DFT results

## tetragonal LaMnIn5 intermetallic [P4/mmm], neutral lanthanum antisite on the manganese site, 28-atom simulation cell
HSE06 results
D(E) averaged from about 0.4 eV below to about 0.4 eV above EF: 0.416 states/eV per atom
spin polarization ratio near the Fermi energy: -1.75 %
total spin moment per cell: 12.1 Bohr magnetons
largest atomic spin magnetic moment: 4.293 Bohr magnetons

## hexagonal Al1 Cu1 Mg3 Y3 Zn1 [P-6], lanthanum-on-yttrium substitution, site fraction 1/9
r2SCAN+SOC results
D(E) averaged from about 0.4 eV below to about 0.4 eV above EF: 0.710 states/eV per atom

## Cu3Au-type TiPt3, rhodium-on-platinum substitution, site fraction 1/24
HSE06 results
D(E) averaged from about 0.4 eV below to about 0.4 eV above EF: 0.253 states/eV per atom

## Hf2Ge [I4/mcm], Ta substituting for Hf, 1 in 16
MS2 results
D(E) averaged from about 0.4 eV below to about 0.4 eV above EF: 0.416 states/eV per atom

## Hf4Zr4C4N [C2/m]
r2SCAN+SOC results
remark: doubtful: the average over energy may be far from the value at the Fermi level itself, and can even change the other way
D(E) averaged from about 0.4 eV below to about 0.4 eV above EF: 0.346 states/eV per atom

## Cu3AsS4 [P-43m], W substituting for Cu, 1 in 12
optPBE-vdW results
D(E) averaged from about 0.4 eV below to about 0.4 eV above EF: 0.332 states/eV per atom

## rhombohedral Mg4FeCu15In4 intermetallic [R3m]
AM05 results
D(E) averaged from about 0.4 eV below to about 0.4 eV above EF: 0.478 states/eV per atom
spin polarization ratio near the Fermi energy: -13.98 %
largest atomic spin magnetic moment: 2.526 Bohr magnetons

## hexagonal Ag3Zn3In intermetallic [P63/m]
PBEsol results
D(E) averaged from about 0.4 eV below to about 0.4 eV above EF: 0.243 states/eV per atom

## Hf3ZrTiN5 [R3m], neutral N vacancy (site 2 of 5), 40-atom cell
PBEsol results
D(E) averaged from about 0.4 eV below to about 0.4 eV above EF: 0.337 states/eV per atom

## Sc2Rh6B [Fm-3m]
r2SCAN+SOC results
D(E) averaged from about 0.4 eV below to about 0.4 eV above EF: 0.699 states/eV per atom

## tetragonal Ti2TaNbAl12 intermetallic [P4/mmm]
r2SCAN+SOC results
D(E) averaged from about 0.4 eV below to about 0.4 eV above EF: 0.288 states/eV per atom

## orthorhombic Sc5Ga2Te (scandium gallium telluride) [Fmmm], zinc-on-gallium substitution, site fraction 1/8
TM results
D(E) averaged from about 0.4 eV below to about 0.4 eV above EF: 1.114 states/eV per atom

## V2TaNb2C5 [C2/m], neutral V vacancy, 30-atom cell
PBEsol results
D(E) averaged from about 0.4 eV below to about 0.4 eV above EF: 0.357 states/eV per atom

## cubic ScIr2In intermetallic [Fm-3m]
r2SCAN results
D(E) averaged from about 0.4 eV below to about 0.4 eV above EF: 0.300 states/eV per atom

## LaBiRu2O6 [R3]
LDA results
remark: doubtful: the average over energy may be far from the value at the Fermi level itself, and can even change the other way
D(E) averaged from about 0.4 eV below to about 0.4 eV above EF: 0.739 states/eV per atom

## cubic TiCr2Mn intermetallic [F-43m]
PBEsol results
D(E) averaged from about 0.4 eV below to about 0.4 eV above EF: 0.719 states/eV per atom